{"formula": "low quartz (O2Si)", "case": "Mg incorporated on the Si sublattice, charge -1, spin 1/2, about C1 symmetry, nucleus: O with 1 Si at 1.57 Å and 1 Mg at 1.88 Å, 2.76 Å from the atom with the most spin", "xc": "HSE06", "remark": "HSE06, which gave the structure, may spread the hole too far", "smallest-magnitude principal value of the ¹⁷O hyperfine tensor [MHz]": 3.60, "principal component of A(¹⁷O) with the second-largest magnitude [MHz]": 4.04, "¹⁷O principal hyperfine coupling constant (largest in magnitude) [MHz]": -74.8, "core-polarisation term of the isotropic ¹⁷O HFCC [MHz]": 21.8}
{"formula": "ferroelectric orthorhombic HfO2", "case": "vacancy on the O sublattice, charge +1, spin 1/2, on the O site with 3 Hf at a mean 2.10 Å, about C1 symmetry, nucleus: O with 3 Hf at 2.05 to 2.14 Å, 3.24 Å from the atom with the most spin, mean of 2 alike", "xc": "HSE06", "remark": "the electron may be partly the host's own", "smallest-magnitude principal value of the ¹⁷O hyperfine tensor [MHz]": -8.77, "principal component of A(¹⁷O) with the second-largest magnitude [MHz]": -8.98, "¹⁷O principal hyperfine coupling constant (largest in magnitude) [MHz]": -19.8, "core-polarisation term of the isotropic ¹⁷O HFCC [MHz]": 2.66}